First-principles data

According to r²SCAN+U, FeKO₆Se₂ (space group R3̄, No. 148) has a density of 3.76 g/cm³ and an energy above competing phases of 35 meV/atom.
At the r²SCAN+rVV10 level, BrFN₂Ti₂ (space group P4/nmm, No. 129) shows a density of 3.83 g/cm³ and a cohesive energy of 5.69 eV/atom.
At the r²SCAN level, Cs₂Te₃Zr (space group Cmcm, No. 63) shows a density of 4.46 g/cm³, an energy above competing phases of -37 meV/atom and a cohesive energy of 3.60 eV/atom.
At the r²SCAN+rVV10 level, Mn₄PbTe₂₀Y₃ (space group Pmm2, No. 25) shows a density of 6.09 g/cm³, an energy above competing phases of 68 meV/atom, a cohesive energy of 3.47 eV/atom and a states at Fermi level of 0.31 per eV per atom.
At the r²SCAN level, osmium disilicide (space group Cmce, No. 64) shows a density of 9.66 g/cm³, an energy above competing phases of -105 meV/atom and a cohesive energy of 6.30 eV/atom. Measurements on it find a density of 9.66 g/cm³ (orthorhombic).
According to r²SCAN, MoOs3Si4 (space group R3) has a density of 11.97 g/cm³, an energy above competing phases of 48 meV/atom, a cohesive energy of 6.43 eV/atom and a states at Fermi level of 0.57 per eV per atom.
According to r²SCAN, BeB2O4 (space group Pc) has a density of 3.20 g/cm³, an energy above competing phases of 37 meV/atom and a cohesive energy of 6.60 eV/atom.
At the r²SCAN+rVV10 level, HfLuNb₃O₂₀W₃ (space group Cmm2, No. 35) shows a density of 6.84 g/cm³, an energy above competing phases of 142 meV/atom and a cohesive energy of 6.81 eV/atom.
According to r²SCAN, AlB₄Li (space group P6/mmm, No. 191) has a density of 2.47 g/cm³, an energy above competing phases of 66 meV/atom, a cohesive energy of 5.13 eV/atom and a states at Fermi level of 0.19 per eV per atom.
According to r²SCAN, Ba₃O₉Y₄ (space group R3̄c, No. 167) has a density of 5.56 g/cm³, an energy above competing phases of -3 meV/atom and a cohesive energy of 6.49 eV/atom.
At the r²SCAN+rVV10 level, barium cyanamide (space group Pnma, No. 62) shows a density of 3.83 g/cm³, an energy above competing phases of 25 meV/atom and a cohesive energy of 5.84 eV/atom. Experimentally, BaCN2 (orthorhombic, Pn21a or Pnma) has a density of 3.11 g/cm³ (single crystal, X-ray density, X-ray diffraction).
According to r²SCAN, CaOs₃PtSb₁₂ (space group R3̄, No. 148) has a density of 9.12 g/cm³, an energy above competing phases of -21 meV/atom and a cohesive energy of 3.99 eV/atom.